| compound | case | theory | remark | result |
|---|---|---|---|---|
| C substituting on the Si site at the (211) twin interface in C11b-type WSi2 | solute swapped for a Si atom 3.5 Å from the plane of the boundary, one per 0.85 nm² of boundary area | DFT (r2SCAN) | not checked against measurements | ΔE_seg from a substitutional site in bulk WSi2 (negative = attractive) -0.27 eV |
| Cl substituting for Si at the coincidence interface of tetragonal WSi2(110) with Ti-terminated TiN(111) | one solute atom per 0.71 nm², matched at 4:9 surface cells, rotated by 0.2°, TiN strained by 1.2% and 0.4% | DFT-PBEsol | not checked against measurements; an idealized interface, with no sites tried inside the TiN | energy of the solute at its most stable segregation site minus that on a substitutional site in bulk WSi2 -1.61 eV |
| Si substituting for W at the coincidence interface of tetragonal WSi2(110) with Ta-terminated WC-type TaN(0001) | one antisite atom per 0.71 nm², 4:9 coincidence of surface cells, 0.2° rotation, TaN strained by 3.1% and 2.3% | RPBE | not checked against measurements; an idealized interface, with no sites tried inside the TaN | energy of the solute at its most stable segregation site minus that on a substitutional site in bulk WSi2 -3.54 eV |
| P substituting for W at the coincidence interface of tetragonal WSi2(110) with Si-terminated 3C-SiC(111) | one solute atom per 0.71 nm², matched at 4:9 surface cells, rotated by 0.2°, SiC strained by -1.7% and -2.5% | RPBE | not checked against measurements; an idealized interface, with no sites tried inside the SiC | energy of the solute at its most stable segregation site minus that on a substitutional site in bulk WSi2 -2.78 eV |